Calculated properties

With RPBE//rev-vdW-DF2, we obtain for the (101) surface of Al₃Ta in I4/mmm (outer planes as cut: Ta/Al/Al/Al at depths of 0.0/0.9/1.8/2.6 Å, axes: 3.8 × 3.8 × 8.6 Å) (remark: not checked against measurements) an E_vac − E_F of 3.24 eV. Experimentally, Al3Ta (phase not stated) has a work function of 3 eV (1500 K, approximate).
Calculations on the reaction Al(N(CH3)2)(EtCp)* → Al(EtCp)* + N(CH3)2* on Al/Ir-terminated IrAl(110) with optB88-vdW//rev-vdW-DF2 (remark: this method puts whole depositions too far uphill) yield a reaction energy for separately adsorbed reactants and products of 0.15 eV.